{"formula": "polar orthorhombic (Pca21) Hf0.5Zr0.5O2 with Sc on 6.25% of the cation sites and compensating vacancies on 1.56% of the O sites", "case": "clamped to the polar phase's (111) plane at -2% biaxial strain, in its own lowest orientation, one quasi-random Hf15Zr15Sc2O63 cell", "xc": "r2SCAN", "remark": "not checked against measurements", "calculated band gap (counting any defect levels) [eV]": 3.95}
{"formula": "B-doped wurtzite AlN with B on 4.17% of cation sites", "case": "(0001) growth plane, +1% biaxial strain, disorder represented by a single quasi-random Al46B2N48 supercell", "xc": "r²SCAN+rVV10", "remark": "the same calculation in HSE06 missed its lab check", "calculated band gap (counting any defect levels) [eV]": 4.71}
{"formula": "Gd-doped wurtzite GaN with Gd on 8.33% of cation sites", "case": "(0001) growth plane, +1% biaxial strain, disorder represented by a single quasi-random Ga44Gd4N48 supercell", "xc": "PBEsol", "remark": "the same calculation in HSE06 missed its lab check; 4f levels left out", "calculated band gap (counting any defect levels) [eV]": 1.74}
{"formula": "monoclinic (P21/c) ZrO2 with Al on 12.5% of the cation sites and F on 6.25% of the anion sites", "case": "stress-free, one quasi-random Zr28Al4O60F4 cell", "xc": "r2SCAN", "remark": "not checked against measurements", "calculated band gap (counting any defect levels) [eV]": 4.35}
{"formula": "Sn-substituted Hf0.5Zr0.5O2 with the tetragonal P42/nmc structure and an Sn cation fraction of 18.8%", "case": "fully relaxed Hf13Zr13Sn6O64 supercell, one special quasi-random structure", "xc": "HSE06 on r²SCAN+rVV10 geometries", "remark": "not checked against measurements", "calculated band gap (counting any defect levels) [eV]": 5.45}
{"formula": "wurtzite GaN with Y on 41.7% of the cation sites", "case": "stress-free, one quasi-random Ga28Y20N48 cell", "xc": "HSE06", "remark": "this method missed its lab check", "calculated band gap (counting any defect levels) [eV]": 2.91}
{"formula": "1L PtS2 on 1L HfS2 with parallel alignment and AbC-AbC stacking order", "case": "sites labeled bottom to top, uppercase for anions and lowercase for cations, strained to the same lattice parameter", "xc": "optB86b-vdW", "remark": "not checked against measurements", "calculated band gap [eV]": 0.84}
{"formula": "perovskite SrTiO3 with 1 Ti replaced by Hf in a supercell of 4 formula units", "case": "(001) epitaxial film at a biaxial misfit strain of -2%, P4 phase", "xc": "HSE06 on r²SCAN+rVV10 geometries", "remark": "not checked against measurements; for one orientation of the dopants", "calculated band gap [eV]": 3.67}